CaNi2P4 in Fddd, (010) surface, 6.9 Å film by DFT-HSE06 (remark: doubtful: it includes the strain energy of another functional's geometry) => surface energy 1.0 J/m²